First-principles data

[hybrid DFT (HSE06)] CrMn2Pd (space group Fm-3m) (remark: doubtful): net magnetization = 1.29 μB per atom
[DFT (r2SCAN)] PuPt3 (space group P4/mmm) (remark: not the ground state): net magnetization = 0.00 μB per atom
[hybrid DFT (HSE06)] Sr3TiFe2O9 (space group P4/mmm), +1.6% uniaxial deformation along [110]: net magnetization = 0.53 μB per atom
[TPSSh] Li2BaCrO4 (space group I-42m), up-up-down-down magnetic structure: net magnetization = 0.00 μB per atom
[DFT (r2SCAN)] beta-MnB, +1.5% (010) biaxial strain: net magnetization = 1.07 μB per atom; vs lab value: unstrained MnB (FeB type, Pnma): saturation moment per atom = 0.915 μB
[PBEsol+SOC] IrNi3Co6Al2 (space group P3m1): net magnetization = 0.81 μB per atom
[OFR2] SnB2MoO6 (space group R-3): net magnetization = 0.20 μB per atom
[vdW-DF-C09] RbIrAsO6 (space group P312): net magnetization = 0.13 μB per atom
[DFT (PBEsol)] TiCo2Al2 (space group R3m), -2% uniaxial deformation along [0001]: net magnetization = 0.20 μB per atom
[SOGGA] NiB2O4 (space group C2/c), up-down-up-down spin configuration: net magnetization = 0.00 μB per atom
[DFT (LDA)] Ir3Co (space group I4/mmm), -1% uniaxial deformation along [001]: net magnetization = 0.00 μB per atom
[optB88-vdW] FeRuPt4Ni4 (space group P4mm): net magnetization = 0.59 μB per atom